Computed values

tetragonal ScZrRuRh [P4mm, tetragonal]
functional: DFT-r2SCAN
calculated band gap: 0.00 eV